DFT results

Q: What does r2SCAN on HSE06 geometries give for C at the O position neighboring Ga at the In position in bixbyite diindium trioxide [Ia-3] (charge +3, spin 1/2, on the In site with 6 O at a mean 2.19 Å, about C1 symmetry, nucleus: In with 5 O at 2.08 to 2.29 Å, 6.24 Å from the atom with the most spin) (remark: probably depends on the cell's size)?
A: The quadrupole coupling eQVzz/h of ¹¹⁵In is 211 MHz and the net spin on the atom (in its Voronoi cell) is 0.012 electrons.

Q: What does r2SCAN give for an excess chlorine atom in a-Ta75Si25 (in one cell, at the highest saddle of the easiest endless path, with nearby atoms Ta 2.31, Si 2.52, Ta 2.54, Ta 2.68, Ta 2.71 Å away) (remark: a learned potential made the glass)?
A: The Bader charge of Cl is -0.93 e, the rough partial volume of Cl is 20.7 Å³ and the largest displacement of a host atom (one of Ta) is 1.72 Å.

Task: estimate the r2SCAN+rVV10 on rescaled r2SCAN geometries result for the bound vacancy–carbon pair in hexagonal Hf (hafnium metal) [P63/mmc] (vacancies in thermal equilibrium, CH4 and H2 partial pressures of 1 bar each, neglecting compound formation) (remark: not checked against measurements; a site further from the vacancy may bind it more).
Answer: log10 of the solubility in C atoms per host atom (100 °C) -12.9 and log10 of the solubility in C atoms per host atom (400 °C) -4.5

Task: estimate the rev-vdW-DF2 result for Si2Cl6* scission to SiCl2SiCl3* + Cl* on Si-terminated CoSi2 (111) precovered by 8.1 Cl nm⁻² (lateral cell area: 1.12 nm²) (remark: this method missed its lab check on clean surfaces' barriers; the saddle has no imaginary mode on a rigid slab; the surface itself rearranges; the layer rearranges into a higher form than its reference, and a lower one may exist; the saddle is mainly another motion than the bond's breaking).
Answer: energy of the transition state relative to the gas-phase reactant 3.41 eV and energy of the transition state less that on the clean surface, both relative to the gas 3.05 eV

Q: What does PBEsol ΔSCF on HSE06 geometries give for an added S atom (bonded to 2 Si at 2.11 Å with an angle of 101°; 0.6 Å into the amorphous SiO2 from the Si0.75Ge0.25/SiO2 interface at the channel's lower face) at a Si dangling bond (backed by two Ge and one Si) with added S (charge -1; 0.2 Å into the Si0.75Ge0.25 from the Si0.75Ge0.25/SiO2 interface at the channel's lower face) in a stack of HfO2/SiO2 on Si0.75Ge0.25(001) strained to Si (remark: atoms' shifts narrowly missed their lab check; one small model of the interface; the alloy is an ordered stand-in)?
A: The core-level S 2p3/2 binding energy (from the valence band maximum of Si0.75Ge0.25, calibrated to one measured line) is 162.02 eV.

Task: estimate the r2SCAN result for the V_Nb–H complex in tetragonal Nb4N3 [I4/mmm] (most stable of the nonequivalent Nb vacancy sites, H neighboring 5 Nb) (remark: not checked against measurements).
Answer: binding energy of interstitial H to the vacancy (positive if they attract, without zero-point energy) 0.20 eV and binding energy of interstitial H to the vacancy (positive if they attract, with zero-point energy) 0.21 eV

Q: What does r2SCAN+rVV10 give for a loss peak (mostly the Si-H stretch of SiH bonded to three Mo) in the infrared difference spectrum (after less before, reacting groups only, field normal to the surface, 20 cm-1 line width) of the step Cl* + SiH3* → SiH3Cl (earlier: SiH3Cl dissociates at its bond to Cl) on pristine Mo(110) (A_cell = 1.1 nm²) (remark: such values missed their lab check in r2SCAN+rVV10; the product may have lower forms)?
A: The harmonic wavenumber is 2196 cm-1.

Q: What does HSE06 on r2SCAN+rVV10 geometries give for perovskite-phase BaTiO3 with 2 indium substituted for titanium and 1 oxygen vacancy for every 8 formula units (lowest-energy config. found, stress σ = 0, s.g. P1) (remark: not checked against measurements)?
A: The computed band gap is 4.03 eV.